Simulation summary

| compound | space group | system | theory | remark | energy of formation [eV] |
|---|---|---|---|---|---|
| Ti2VSi2Ge | Cmmm, No. 65 | neutral vanadium antisite on the germanium site, 36-atom supercell, referenced to the pure elements | r²SCAN+D3(BJ)-ATM+SOC | doubtful: it includes the strain energy of another functional's geometry | 0.59 |
| In3GaAl2As6 | Cm, No. 8 | neutral gallium antisite on the aluminum site (Ga_Al) (site 1 of 2), 36-atom supercell, referenced to the pure elements | r2SCAN meta-GGA | - | 0.38 |
| Ta6CrAlC4 | P-6m2, No. 187 | neutral aluminum antisite on the tantalum site (Al_Ta) (site 1 of 3), 48-atom supercell, referenced to the pure elements | DFT (PBEsol) | - | 1.99 |
| MgPt5Ag2 | C2/m, No. 12 | neutral magnesium-site vacancy (V_Mg), 32-atom supercell, referenced to the pure elements | SevenNet-0 (machine-learned potential) | - | 3.33 |
| Ba6PdAu2Ag | R3 | neutral Ba vacancy (site 2 of 2), 30-atom cell, from the pure elements | vdW-DF2 | doubtful: it includes the strain energy of another functional's geometry | 1.99 |
| ScIrNiIn | F-43m | neutral Ni-on-Sc antisite, 32-atom cell, from the pure elements | DFT (PBEsol) | - | 2.23 |
| Hf2Co12Si7 | P-6 | neutral Co vacancy (9-fold site), 42-atom cell, from the pure elements | optPBE-vdW | doubtful: it includes the strain energy of another functional's geometry | 1.90 |
| NbFeNiGa | I-4m2, No. 119 | neutral nickel-site vacancy (V_Ni), 32-atom supercell, referenced to the pure elements | r²SCAN+rVV10 | doubtful: it includes the strain energy of another functional's geometry | 1.22 |
| In3Al5PAs7 | Pm, No. 6 | neutral arsenic antisite on the indium site (As_In) (site 2 of 3), 32-atom supercell, referenced to the pure elements | r2SCAN meta-GGA | - | 2.05 |
| Zr10FeSb5 | C2, No. 5 | neutral zirconium-site vacancy (V_Zr) (15-fold site), 32-atom supercell, referenced to the pure elements | HSE06 hybrid DFT | doubtful: it includes the strain energy of another functional's geometry | 2.47 |
| Ca3Pt6PdB2 | C2/m, No. 12 | neutral boron-site vacancy (V_B), 36-atom supercell, referenced to the pure elements | PET-MAD-S 1.6 (machine-learned potential) | - | 0.95 |
| BiIn3Sb2Te9 | P1, No. 1 | neutral bismuth antisite on the indium site (Bi_In) (site 3 of 3), 30-atom supercell, referenced to the pure elements | HSE06+D3(BJ) | doubtful: it includes the strain energy of another functional's geometry | 0.20 |
| LiIr2AgO6 | R3, No. 146 | neutral iridium-site vacancy (V_Ir) (site 1 of 2), 40-atom supercell, referenced to the pure elements | r²SCAN-L | doubtful: it includes the strain energy of another functional's geometry | 2.00 |
| RbNaPtF6 | P312, No. 149 | neutral fluorine interstitial (F_i), 27-atom supercell, referenced to the pure elements | r2SCAN meta-GGA | - | 0.30 |
| Sn2GeSi | Pm, No. 6 | neutral germanium antisite on the silicon site (Ge_Si) (next to 1 Ge and 3 Sn), 24-atom supercell, referenced to the pure elements | DFT (PBEsol) | - | -0.20 |
| Tl2HgSiSe4 | I-42m, No. 121 | neutral silicon-site vacancy (V_Si), 32-atom supercell, referenced to the pure elements | HSE06 hybrid DFT | doubtful: it includes the strain energy of another functional's geometry | 3.47 |